Task: estimate the HSE06 on r2SCAN geometries result for an O atom (bonded to 1 In and 2 Ga; 2.89 Å from the defect) at interstitial H (charge +1; as a hydroxyl; nearest metals Ga at 2.3 Å, Ga at 2.5 Å, In at 3.2 Å, Ga at 3.4 Å and In at 3.5 Å) in amorphous InGaZnO4 cooled from the melt at 270 K/ps (remark: such values missed their lab check; a learned potential made the glass; includes a lasting rearrangement of the glass).
Answer: ¹⁷O quadrupole coupling constant (C_Q) 5.70 MHz